Simulation summary

[GGA-PBE] Lu4AlNbO10 [Cc, monoclinic], (100) in-plane biaxial strain of -2.4% (remark: doubtful): mean electron mass = 6.43 electron masses
[GGA-PBE] GeSi5 [Imm2, orthorhombic], under +2.4% shear between [100] and [001] (remark: doubtful): mean electron mass = 0.28 electron masses
[r²SCAN] BeSc2P2S [P-6m2, hexagonal], under 1.5 GPa: mean electron mass = 0.61 electron masses
[GGA-PBEsol] GaAl2N3 [Cm], +1.5% biaxial strain in the (010) plane, other dimensions held: mean electron mass = 0.25 electron masses
[GGA-PBEsol] BaSrCl4 [P4/mmm] (remark: doubtful): mean electron mass = 0.51 electron masses
[GGA-PBE] calcium disulfide (CaS2) [I4/mmm, tetragonal]: mean electron mass = 0.57 electron masses
[r²SCAN] HfGeSi2O8 [Pmmm, orthorhombic], under 20 GPa: mean electron mass = 0.59 electron masses
[RPBE] silicon diselenide (SiSe2) [I-42d, tetragonal] (remark: doubtful): mean electron mass = 0.62 electron masses
[r2SCAN+rVV10] CuH4NiO4 [P-1]: mean electron mass = 2.17 electron masses
[RPBE] PtZrTiS6, sheet, +0.75% biaxial strain in its plane: mean electron mass = 1.31 electron masses
[r2SCAN+rVV10] LiBiMoO6 [Imma, orthorhombic]: mean electron mass = 1.00 electron masses
[GGA-PBEsol] magnesium molybdate (MgMoO4) [I4_1/amd, tetragonal]: mean electron mass = 1.53 electron masses